Computed values

| crystal | system | functional | remark | result |
|---|---|---|---|---|
| Al in place of Si at the interface of NiSi(212) on Si(001) | 1.69×10¹⁴ per cm² | DFT-r2SCAN | a nearly equal site gives another shift; the contact is strongly strained; an idealized interface; this method failed its lab check | energy relative to the main interface site (in place of Si, in the interior of Si) 1.53 eV; energy relative to the main interface site (in place of Si, in the seventh atomic layer of Si) 1.49 eV; energy relative to the main interface site (in place of Si, in the third atomic layer of Si) 0.99 eV; energy relative to the main interface site (in place of Si, in the first atomic layer of Si) 0.29 eV; energy relative to the main interface site (in place of Si, in the second atomic layer of NiSi) 0.00 eV; energy relative to the main interface site (in place of Si, in the third atomic layer of NiSi) 0.06 eV |
| Sn_Si substitutional defect at the Si(001)/C49-TiSi₂(010) interface | incorporated dose: 1.69x10^14 at/cm2 | DFT-r2SCAN | the contact is strongly strained; an idealized interface; this method failed its lab check | energy relative to the main interface site (in place of Si, in the interior of Si) 0.35 eV; energy relative to the main interface site (in place of Si, in the sixth atomic layer of Si) 0.34 eV; energy relative to the main interface site (in place of Si, in the third atomic layer of Si) 0.14 eV; energy relative to the main interface site (in place of Si, in the second atomic layer of Si) 0.14 eV; energy relative to the main interface site (in place of Si, in the first atomic layer of Si) 0.00 eV; energy relative to the main interface site (in place of Si, in the first atomic layer of C49-TiSi2) 0.07 eV |
| Cu as an interstitial at the interface of In0.5Al0.5As on In0.5Ga0.5As(001) | 1.44×10¹⁴ per cm² | DFT-HSE06 | - | energy relative to the main interface site (as an interstitial, in the interior of In0.5Ga0.5As) -0.10 eV; energy relative to the main interface site (as an interstitial, in the interface) -0.04 eV; energy relative to the main interface site (as an interstitial, in the interior of In0.5Al0.5As) 0.01 eV |
| Te substituting for Ge at the NiGe(101)/Ge(111) interface | incorporated dose: 1.79x10^14 at/cm2 | DFT-r2SCAN | an idealized interface; this method failed its lab check | energy relative to the main interface site (in place of Ge, in the interior of Ge) 2.55 eV; energy relative to the main interface site (in place of Ge, in the sixth atomic layer of Ge) 2.37 eV; energy relative to the main interface site (in place of Ge, in the third atomic layer of Ge) 1.64 eV; energy relative to the main interface site (in place of Ge, in the first atomic layer of Ge) 1.20 eV; energy relative to the main interface site (in place of Ge, in the first atomic layer of NiGe) 0.00 eV; energy relative to the main interface site (in place of Ge, in the interior of NiGe) 1.25 eV |
| In_Si substitutional defect at the Si(001)/C49-TiSi₂(010) interface | incorporated dose: 1.69x10^14 at/cm2 | DFT-HSE06 | a nearly equal site gives another shift; the contact is strongly strained; an idealized interface; the same calculation in r2SCAN failed its lab check | energy relative to the main interface site (in place of Si, in the interior of Si) 1.25 eV; energy relative to the main interface site (in place of Si, in the third atomic layer of Si) 0.73 eV; energy relative to the main interface site (in place of Si, in the first atomic layer of Si) 0.00 eV; energy relative to the main interface site (in place of Si, in the first atomic layer of C49-TiSi2) 0.14 eV; energy relative to the main interface site (in place of Si, in the interior of C49-TiSi2) 1.54 eV |
| Sc_Ga or Sc_In at the In₀.₅Ga₀.₅P/GaAs(001) interface | incorporated dose: 1.56x10^14 at/cm2 | DFT-HSE06 | - | energy relative to the main interface site (in place of Ga, in the interior of GaAs) 0.37 eV; energy relative to the main interface site (in place of Ga, in the first atomic layer of In0.5Ga0.5P) 0.00 eV; energy relative to the main interface site (in place of Ga, in the interior of In0.5Ga0.5P) -0.13 eV |
| TiSi(010)/Si(110) interface with Pt substituted for Ti | incorporated dose: 1.59x10^14 at/cm2 | DFT-HSE06 | another sort of site lies lower; a nearly equal site gives another shift; the contact is strongly strained; an idealized interface; the same calculation in r2SCAN failed its lab check | energy relative to the main interface site (in place of Si, in the first atomic layer of Si) -1.23 eV; energy relative to the main interface site (in place of Ti, in the second atomic layer of TiSi) -0.03 eV; energy relative to the main interface site (in place of Ti, in the interior of TiSi) 0.95 eV |
| Se in place of Si at the interface of Y3Si5(0001) on Si(111) | 1.3×10¹⁴ per cm² | DFT-HSE06 | a lone dopant may differ; an idealized interface; the same calculation in r2SCAN failed its lab check | energy relative to the main interface site (in place of Si, in the interior of Si) 1.77 eV; energy relative to the main interface site (in place of Si, in the third atomic layer of Si) 1.64 eV; energy relative to the main interface site (in place of Si, in the second atomic layer of Y3Si5) 0.00 eV; energy relative to the main interface site (in place of Si, in the interior of Y3Si5) -0.95 eV |